| formula | space group | system | theory | remark | result |
|---|---|---|---|---|---|
| β-trisilicon tetranitride | - | H(i)-v(Si), charge -3, atom: N with 1 H at 1.03 Å and 2 Si at 1.68 Å, 1.0 Å from the defect | PBEsol ΔSCF on r²SCAN geometries | such values missed their lab check | core-level N 1s binding-energy shift (relative to the same site in the perfect crystal) -1.77 eV; core-level N 1s binding-energy shift (relative to the mean over N's sites in the perfect crystal) -2.05 eV |
| SiO2(101) (α-cristobalite, single SiOH: 4.9 nm⁻²) | - | N atom (in C6H18HfN3; bonded to 2 C and Hf; one of 2 alike) of the adsorbed product of the step O-Hf(NEtMe)3* + NH3 → O-Hf(NH2)(NEtMe)2* + HNEtMe (earlier: Hf(NEtMe)4 binds at O-H and loses NEtMe as HNEtMe), adsorbed at an areal density of 0.61/nm² | HSE06 ΔSCF on r²SCAN+rVV10 geometries | not checked against measurements; the product may have lower forms | core-level N 1s binding-energy shift (relative to N bonded to 2 C and Hf in gaseous Hf(NEtMe)4) 0.06 eV |
| Si3N4 on the polar faces of GaN | - | N atom (bonded to 3 Si at 1.69 to 2.14 Å; 2.7 Å from the defect's centre; 3.4 Å into the amorphous Si3N4 from the interface at the Ga face (0001) of GaN) at an N vacancy (charge -1; 3.7 Å into the amorphous Si3N4 from the interface at the Ga face (0001) of GaN) in a stack | HSE06 ΔSCF | atoms' shifts narrowly missed their lab check; one small model of the interface; includes a wider rearrangement of the stack; atoms move off their sites; not converged with the cell's size | core-level N 1s binding-energy shift (relative to the same atom without the defect) -1.53 eV |
| bare Rh(111) | - | N atom (bonded to 3 C, and to Rh of the surface) of intact adsorbed NMe3, coverage 1.01 per nm² | r²SCAN ΔSCF on r²SCAN+rVV10 geometries | not checked against measurements | core-level N 1s binding-energy shift (relative to N bonded to 3 C in gaseous NMe3, after adding the adsorbate-free surface's work function) 0.49 eV; initial-state part of the N 1s shift (relative to N bonded to 3 C in gaseous NMe3, after adding the adsorbate-free surface's work function) 3.33 eV; final-state (screening) part of the N 1s shift (relative to N bonded to 3 C in gaseous NMe3, after adding the adsorbate-free surface's work function) -2.84 eV |
| a-HfO2 functionalized with OH at 6.7 groups/nm² | - | N atom (bonded to 2 C and Si, and to Hf of the surface) of intact adsorbed trimethyl(pyrrolidino)silane, adsorbed at an areal density of 0.84/nm² | PBEsol ΔSCF on r²SCAN+rVV10 geometries | not checked against measurements; one small patch, and a learned potential made the glass | core-level N 1s binding-energy shift (relative to N bonded to 2 C and Si in gaseous SiMe3(NC4H8)) -0.18 eV |
| SiO2 on Si3N4 | - | N atom (bonded to 2 Si at 1.62 to 1.65 Å with an angle of 140°; 3.2 Å from the defect's centre; 2.5 Å into the amorphous Si3N4 from the interface) at a Si dangling bond (backed by two N and one O) (charge -1; 0.2 Å into the amorphous Si3N4 from the interface) in a stack | PBEsol ΔSCF on HSE06 geometries | atoms' shifts narrowly missed their lab check; one small model of the interface | core-level N 1s binding-energy shift (relative to the mean line inside the amorphous Si3N4 without the defect) -2.20 eV; initial-state part of the N 1s shift (relative to the mean line inside the amorphous Si3N4 without the defect) -2.13 eV; final-state (screening) part of the N 1s shift (relative to the mean line inside the amorphous Si3N4 without the defect) -0.07 eV |
| H-covered Ge(100)-p(2×1) with all dimers doubly occupied (one H per dimer Ge) | - | N atom (in C9H24HfN3; bonded to 2 C and Hf; one of 3 alike) of the adsorbed product of the step Ge-H* + Hf(NEtMe)4 → Ge-Hf(NEtMe)3* + HNEtMe, adsorbed at an areal density of 0.78/nm² | PBEsol ΔSCF on r²SCAN+rVV10 geometries | not checked against measurements; the product may have lower forms | core-level N 1s binding-energy shift (relative to N bonded to 2 C and Hf in gaseous Hf(NEtMe)4) -0.17 eV |
| bare Mo(110) | - | N atom (bonded to H and 2 C, and to Mo of the surface) of intact adsorbed HNMe2, coverage 0.89 per nm² | r²SCAN ΔSCF on r²SCAN+rVV10 geometries | not checked against measurements | core-level N 1s binding-energy shift (relative to N bonded to H and 2 C in gaseous HNMe2, after adding the adsorbate-free surface's work function) -0.15 eV; initial-state part of the N 1s shift (relative to N bonded to H and 2 C in gaseous HNMe2, after adding the adsorbate-free surface's work function) 2.82 eV; final-state (screening) part of the N 1s shift (relative to N bonded to H and 2 C in gaseous HNMe2, after adding the adsorbate-free surface's work function) -2.97 eV |
| bare RuAl(110) | - | N atom (in C8H24N4Ta; bonded to 2 C and Ta, and to Ru of the surface; one of 2 alike) of reacted Ta(NMe2)5 (split into C8H24N4Ta (on Al and Ru), C2H5N (on Al and Ru) and H (on Ru)), coverage 1.00 per nm² | RPBE ΔSCF on r²SCAN+rVV10 geometries | not checked against measurements; other products may be lower | core-level N 1s binding-energy shift (relative to N bonded to 2 C and Ta in gaseous Ta(NMe2)5, the mean over its unlike such atoms, after adding the adsorbate-free surface's work function) 0.32 eV |
| gallium(III) nitride (GaN) | - | H(i)-F(i), charge 0, atom: N with 1 H at 1.01 Å, 3 Ga at 1.89 to 1.97 Å and 1 F at 2.31 Å, 1.0 Å from the defect | HSE06 ΔSCF on r²SCAN geometries | such values missed their lab check | core-level N 1s binding-energy shift (relative to the perfect crystal) 0.49 eV |
| bare (111)-oriented copper surface | - | N atom (bonded to 2 C and Si) of intact adsorbed SiH3(NiPr2), adsorbed at an areal density of 1.14/nm² | PBEsol ΔSCF on r²SCAN+rVV10 geometries | not checked against measurements; at best metastable, as a reacted form is lower | core-level N 1s binding-energy shift (relative to N bonded to 2 C and Si in gaseous SiH3(NiPr2), after adding the adsorbate-free surface's work function) -0.70 eV |
| p(2×2)-O/Ir(111) (0.25 ML, fcc hollow) | - | N atom (in C6H19N3Si; bonded to 2 C and Si) of reacted SiH(NMe2)3 (rearranged), adsorbed at an areal density of 0.98/nm² | r²SCAN ΔSCF on r²SCAN+rVV10 geometries | not checked against measurements; other products may be lower; the hole is probably overscreened in this small cell | core-level N 1s binding-energy shift (relative to N bonded to 2 C and Si in gaseous SiH(NMe2)3, after adding the adsorbate-free surface's work function) 1.36 eV; final-state (screening) part of the N 1s shift (relative to N bonded to 2 C and Si in gaseous SiH(NMe2)3, after adding the adsorbate-free surface's work function) -1.26 eV |
| clean NiAl(110) | - | N atom (bonded to 2 C and Hf; one of 2 alike) of intact adsorbed HfCp(NMe2)3, adsorbed at an areal density of 1.08/nm² | RPBE ΔSCF on r²SCAN+rVV10 geometries | not checked against measurements; the hole is probably overscreened in this small cell; a charge-transfer final state, so the main line may lie higher | core-level N 1s binding-energy shift (relative to N bonded to 2 C and Hf in gaseous HfCp(NMe2)3, after adding the adsorbate-free surface's work function) 1.02 eV |
| pseudomorphic Al0.25Ga0.75N layer on a GaN(0001) substrate | - | N atom (bonded to 1 H at 1.00 Å and 3 Ga at 1.95 to 1.96 Å; bonded to the added H; 1.2 Å into the GaN from the interface at the N face (000-1) of GaN) at interstitial H (charge +1; 0.2 Å into the GaN from the interface at the N face (000-1) of GaN) in a stack | r²SCAN ΔSCF on HSE06 geometries | atoms' shifts narrowly missed their lab check; one small model of the interface; the alloy is an ordered stand-in | core-level N 1s binding-energy shift (relative to the same atom without the defect) 1.26 eV |
| aluminium nitride (AlN) | - | point defect Li(Al), charge -2, atom: N with 3 Al at 1.81 to 1.82 Å and 1 Li at 2.02 Å, 2.0 Å from the defect | HSE06 ΔSCF on r²SCAN geometries | such values missed their lab check | core-level N 1s binding-energy shift (relative to the perfect crystal) -2.16 eV |
| SiO2 on the polar faces of GaN | - | N atom (bonded to 4 Ga at 1.94 to 1.95 Å; 5.9 Å into the GaN from the interface at the N face (000-1) of GaN) in a stack | HSE06 ΔSCF | atoms' shifts narrowly missed their lab check; one small model of the interface | core-level N 1s binding-energy shift (relative to the mean line inside the GaN) -0.02 eV |
| a-InGaZnO4 functionalized with OH at 6.9 groups/nm² | - | N atom (bonded to 2 C and Zr, and to Ga of the surface; N-C 1.47 Å, N-Zr 2.35 Å, N-surface Ga 2.16 Å) of intact adsorbed ZrCp(NMe2)3, adsorbed at an areal density of 0.86/nm² | HSE06 ΔSCF on r²SCAN+rVV10 geometries | not checked against measurements; one small patch, and a learned potential made the glass; the surface is metastable, as it has a lower form; at best metastable, as a reacted form is lower | core-level N 1s binding-energy shift (relative to N bonded to 2 C and Zr in gaseous ZrCp(NMe2)3) 0.33 eV |
| bare (0001)-oriented ruthenium surface | - | N atom (in C5H16NSi2; bonded to H and 2 Si, and to Ru of the surface) of reacted SiMe3(NHSiMe3) (split into C5H16NSi2 (on Ru) and CH3 (on Ru)), adsorbed at an areal density of 0.99/nm² | RPBE ΔSCF on r²SCAN+rVV10 geometries | not checked against measurements; other products may be lower | core-level N 1s binding-energy shift (relative to N bonded to H and 2 Si in gaseous SiMe3(NHSiMe3), after adding the adsorbate-free surface's work function) -0.20 eV |
| slab of Al0.25Ga0.75N with Si3N4-covered polar faces | - | N atom (bonded to 1 Si at 1.88 Å, 1 Al at 1.89 Å and 2 Ga at 1.98 to 2.04 Å; 5.2 Å from the defect's centre; 0.7 Å into the Al0.25Ga0.75N from the interface at the N face (000-1) of Al0.25Ga0.75N) at an N vacancy (charge -1; 1.8 Å into the amorphous Si3N4 from the interface at the N face (000-1) of Al0.25Ga0.75N) in a stack | PBEsol ΔSCF on HSE06 geometries | atoms' shifts narrowly missed their lab check; one small model of the interface | core-level N 1s binding-energy shift (relative to the same atom without the defect) 1.56 eV; initial-state part of the N 1s shift (relative to the same atom without the defect) 1.60 eV; final-state (screening) part of the N 1s shift (relative to the same atom without the defect) -0.04 eV |
| boron nitride (BN) | F-43m, cubic | point defect Ti(B), charge +1, atom: N with 4 B at 1.57 Å, 3.0 Å from the defect | HSE06 ΔSCF on r²SCAN geometries | such values missed their lab check | core-level N 1s binding-energy shift (relative to the perfect crystal) 0.71 eV |
| corundum (aluminium oxide) | - | N(O)-N(O), charge 0, atom: N with 1 N at 1.72 Å and 4 Al at 1.89 to 2.18 Å, part of the defect | r²SCAN ΔSCF | such values missed their lab check | core-level N 1s binding-energy shift (relative to N on O's site at charge -1) 3.00 eV; initial-state part of the N 1s shift (relative to N on O's site at charge -1) 3.48 eV; final-state (screening) part of the N 1s shift (relative to N on O's site at charge -1) -0.48 eV |
| cassiterite (stannic oxide) | - | H(i)-N(O), charge 0, atom: N with 1 H at 1.03 Å, 3 Sn at 2.10 to 2.12 Å and 1 O at 2.69 Å, part of the defect | r²SCAN ΔSCF | such values missed their lab check | core-level N 1s binding-energy shift (relative to N on O's site at charge -1) 2.25 eV; initial-state part of the N 1s shift (relative to N on O's site at charge -1) 1.87 eV; final-state (screening) part of the N 1s shift (relative to N on O's site at charge -1) 0.38 eV |
| hydroxylated anatase TiO2(001) surface (4.7 terminal OH/nm²) | - | N atom (in C5H16NSi, which has no bond to the surface; bonded to H, 2 C and Si; donating an H bond to O) of reacted SiMe3(NMe2) (turned into C5H16NSi (with H from the slab, with no bond to the surface)), adsorbed at an areal density of 0.78/nm² | r²SCAN ΔSCF on r²SCAN+rVV10 geometries | not checked against measurements; the real surface's full reconstruction is left out; other products may be lower | core-level N 1s binding-energy shift (relative to N bonded to 2 C and Si in gaseous SiMe3(NMe2)) 2.87 eV; initial-state part of the N 1s shift (relative to N bonded to 2 C and Si in gaseous SiMe3(NMe2)) 3.94 eV; final-state (screening) part of the N 1s shift (relative to N bonded to 2 C and Si in gaseous SiMe3(NMe2)) -1.07 eV |
| 2H-MoS2 | P63/mmc | N on S's site next to O on S's site, 2H polytype, at the measured lattice, charge -1, atom: N with 3 Mo at 2.02 Å and 1 O at 2.39 Å, part of the defect | r²SCAN ΔSCF | such values missed their lab check | core-level N 1s binding-energy shift (relative to N on S's site at charge -1) -0.07 eV; initial-state part of the N 1s shift (relative to N on S's site at charge -1) -0.11 eV; final-state (screening) part of the N 1s shift (relative to N on S's site at charge -1) 0.04 eV |